Simulation summary

## Ca6VO8 (space group Fm-3m)
OFR2 results
remark: doubtful: the average over energy may be far from the value at the Fermi level itself, and can even change the other way
density of states within about 0.4 eV of the Fermi level: 0.269 states/eV per atom

## intermetallic Sc4Pt2AgCu (space group R-3m, rhombohedral)
optPBE-vdW results
density of states within about 0.4 eV of the Fermi level: 0.727 states/eV per atom

## intermetallic Ag5In2Sn (space group Pmmm, orthorhombic), In-site Zn (Zn_In), x_Zn = 12.5%
MS0 results
density of states within about 0.4 eV of the Fermi level: 0.296 states/eV per atom

## intermetallic Nb4Al3 (space group Cmmm, orthorhombic), Al-site Sn (Sn_Al), 1 of 12 replaced
HSE06 results
density of states within about 0.4 eV of the Fermi level: 0.629 states/eV per atom

## NbTi3O8 (niobium titanium oxide) (space group Cm, monoclinic), O-site F (F_O) (site 3 of 8), 1 of 24 replaced
r2SCAN results
density of states within about 0.4 eV of the Fermi level: 0.594 states/eV per atom

## intermetallic Ba2Ag3Al4Sn (space group P-4m2, tetragonal), neutral vacancy on the Ba sublattice (V_Ba), 30 atoms per supercell
r2SCAN results
density of states within about 0.4 eV of the Fermi level: 0.511 states/eV per atom

## intermetallic W3Pd13 (space group Amm2, orthorhombic)
optB88-vdW results
density of states within about 0.4 eV of the Fermi level: 0.778 states/eV per atom

## Co2AgCu3 (space group P3m1), Ni substituting for Cu (next to 3 Ag and 9 Cu), 16.7% Ni
PBEsol results
density of states within about 0.4 eV of the Fermi level: 0.685 states/eV per atom
spin polarisation near the Fermi level: -38.01 %
net spin moment of the cell: 6.538 μB
largest spin moment on one atom: 1.680 μB

## intermetallic Ti3Ga (space group Pm-3n, cubic), Ga-site Al (Al_Ga), 1 of 8 replaced
PBEsol results
density of states within about 0.4 eV of the Fermi level: 1.305 states/eV per atom

## intermetallic Pd3Al (space group I4/mcm, tetragonal), neutral interstitial C (C_i), 32 atoms per supercell
PBEsol results
density of states within about 0.4 eV of the Fermi level: 0.427 states/eV per atom

## SrCuTeO6 (space group P312, trigonal)
r2SCAN results
density of states within about 0.4 eV of the Fermi level: 0.286 states/eV per atom
spin polarisation near the Fermi level: 92.15 %
largest spin moment on one atom: 0.543 μB

## Mo2V2S5Te3 (space group P3m1), Bi substituting for Te (site 1 of 3), 1 in 9
HSE06 results
density of states within about 0.4 eV of the Fermi level: 0.181 states/eV per atom
spin polarisation near the Fermi level: 17.30 %
net spin moment of the cell: 6.482 μB
largest spin moment on one atom: 1.272 μB

## intermetallic ZrPd6Bi (space group P4/mmm, tetragonal), neutral Bi-on-Zr antisite defect (Bi_Zr), 32 atoms per supercell
HISS results
density of states within about 0.4 eV of the Fermi level: 0.340 states/eV per atom

## intermetallic Ta4Al5 (space group I4/mmm, tetragonal), Al-site Zn (Zn_Al) (next to 8 Al and 4 Ta), 1 of 15 replaced
PBEsol results
density of states within about 0.4 eV of the Fermi level: 0.409 states/eV per atom

## Zr3Nb2MoN6 (zirconium niobium molybdenum nitride) (space group P-6m2, hexagonal), Nb-site vanadium, 1 of 8 replaced
BEEF-vdW results
density of states within about 0.4 eV of the Fermi level: 0.467 states/eV per atom

## Ni5InTe (space group P4/mmm)
r2SCAN+rVV10 results
density of states within about 0.4 eV of the Fermi level: 0.579 states/eV per atom